amorphous W50N30Si20 by r²SCAN (remark: a learned potential made the glass; not converged) => thermopower at 300 K 2.0 μV/K
amorphous Mo58Ti16Al14Nb12 by r²SCAN (remark: a learned potential made the glass; some cells are partly ordered; not converged) => thermopower at 300 K 1.8 μV/K
amorphous W30Ni25Ta20P25 (at.%) by r²SCAN (remark: a learned potential made the glass; not converged) => thermopower at 300 K -1.3 μV/K
amorphous Cu57Y43 (at.%) by r²SCAN (remark: a learned potential made the glass; not converged) => thermopower at 300 K 1.6 μV/K
amorphous Ta50B22N28 (at.%) by r²SCAN (remark: a learned potential made the glass; not converged) => thermopower at 300 K -5.5 μV/K
amorphous Mo56Ni32Nb12 by r²SCAN (remark: a learned potential made the glass; not converged) => thermopower at 300 K 1.5 μV/K
amorphous Mo49Al22Si29 (at.%) by r²SCAN (remark: a learned potential made the glass; not converged) => thermopower at 300 K 0.1 μV/K
amorphous Ni42W35B15P8 (at.%) by r²SCAN (remark: a learned potential made the glass; not converged) => thermopower at 300 K 1.5 μV/K
amorphous Ti70Zr22Cu8 (at.%) by r²SCAN (remark: a learned potential made the glass; not converged) => thermopower at 300 K 3.0 μV/K
amorphous Ni44Au31B18P7 (at.%) by r²SCAN (remark: a learned potential made the glass; not converged) => thermopower at 300 K 2.0 μV/K
amorphous Ni51Cu30P19 (at.%) by r²SCAN (remark: a learned potential made the glass; not converged) => thermopower at 300 K 2.8 μV/K
amorphous Zr47Cu31Al13Ni9 (at.%) by r²SCAN (remark: a learned potential made the glass; not converged) => thermopower at 300 K 1.6 μV/K